Within r2SCAN, cobalt at the coincidence-lattice interface of iridium (111) with the titanium-terminated (111) face of TiN (most open Ir site, solute density 1/1.02 nm⁻², coincidence cell 16:13, twist 13.9°, ε(TiN) = 0.8%, 0.8%) (remark: not checked against measurements; an idealized interface, with no sites tried inside the TiN) is found to have an E$_{seg}$ vs. substitutional solute in bulk Ir (E$_{seg}$ < 0: segregation favored) of 0.36 eV.

Within PBEsol, O at the Σ5 (001) twist grain boundary in fcc Ir (one solute atom per 0.74 nm²) (remark: the same calculation in r2SCAN missed its lab check) is found to have a segregation energy at the most stable site, relative to a substitutional site in bulk Ir (negative = favorable segregation) of -1.49 eV.